Calculated properties

Calculations on neutral Mo on the Nb site (Mo<sub>Nb</sub>) in Ti<sub>2</sub>NbMoN<sub>4</sub> [P-3m1] (32 atoms/cell) with r2SCAN meta-GGA yield a mean outward relaxation of the nearest neighbours around the defect of -0.014 Å and a maximum host-atom displacement Δr<sub>max</sub> of 0.019 Å.
With PBEsol+D3, we obtain for the (110) surface of RbCl [Pm-3m] (16.5 Å film) a surface energy σ of 0.40 J/m^2.
Calculations on a freestanding sheet of bismuth telluroiodide (BiTeI) [P6<sub>3</sub>mc] (thickness of 4 layers) with PBE+D3(BJ) yield a harmonic mean of the directional hole effective masses of 1.014 m0.
Calculations on the Ti<sub>3</sub>Pt<sub>3</sub>Ge<sub>2</sub>Si(11-20) surface [P3m1] (4.2-Å-thick slab) with PET-OMat-S (machine-learned potential) yield a surface energy σ of 1.73 J/m^2.
Calculations on the RbO(100) surface [Immm] (8.3-Å-thick slab) with HSE06@PBE yield an IP of 3.24 eV.
Calculations on a freestanding sheet of InGaSe<sub>2</sub> [Pm] (1 layer thick) with HSE06@PBE yield a theoretical E<sub>gap</sub> of 2.39 eV.
Calculations on the TaTiO<sub>4</sub>(010) surface [Cmmm] (3.4-Å-thick slab) with DFT-LDA yield a work function of 5.55 eV.
Calculations on Ni<sub>3</sub>PdGe<sub>2</sub>Si<sub>2</sub> [Pm] with RPBE yield a formation energy per atom of -0.32 eV/atom.
With PBEsol+D3, we obtain for neutral P on the In site (P<sub>In</sub>) in NaSrIn<sub>3</sub>P<sub>4</sub> [P-43m] (36-atom simulation cell, with respect to the elemental phases) (remark: doubtful: it includes the strain energy of another functional's geometry) a formation energy of 2.07 eV.
Calculations on a neutral missing Rb atom (V<sub>Rb</sub>) in Rb<sub>2</sub>CaZnF<sub>6</sub> [P4/mmm] (30-atom simulation cell, with respect to the elemental phases) with SevenNet-l3i5+D3(BJ) (machine-learned potential) yield a formation energy of 5.86 eV.
Calculations on the TiVO<sub>4</sub>(100) surface [I-4m2] (5.6-Å-thick slab) with GGA-PBEsol yield a work function of 4.70 eV.
Calculations on a neutral missing Eu atom (V<sub>Eu</sub>) in rock-salt europium monoxide (32 atoms/cell) with GGA-PBEsol (remark: doubtful) yield a density of states within about 0.4 eV of the Fermi energy of 0.869 states/eV per atom and a spin polarization ratio near the Fermi energy of 88.59 %.
Calculations on a Fe atom occupying a Si lattice site (Fe<sub>Si</sub>) in silicon diselenide (SiSe<sub>2</sub>) [C2/c] (1 in every 12 substituted) with DFT-LDA yield a total spin magnetic moment of the cell of 4 μ_B and a maximum atom-resolved spin moment of 3.086 μ_B.
Calculations on ScAl<sub>5</sub>N<sub>6</sub> [P31m] with GGA-PBE (remark: doubtful: the cell and its end members may not have kept one structure) yield an alloy formation enthalpy from the P63mc parent compounds AlN and ScN of 54.63 meV atom⁻¹.
With GGA-PBEsol, we obtain for a (111) film of Cr (about 7 Å thick) a work function of 4.28 eV.
Calculations on the (001) surface of rock-salt CsCl [Fm-3m] (6.9 Å film) with HSE06 hybrid DFT yield a theoretical E<sub>gap</sub> of 5.78 eV. In experiments on bulk CsCl (Pm-3m), the band gap is 8.3 eV.